First-principles data

Crystal & Space group & Functional & Nearest-neighbour B–B distance [Å] & Distance between the nearest neptunium and boron atoms [Å] \\
\hline
NpB2 & P6/mmm & DFT (r2SCAN) & 1.82 & 2.72 \\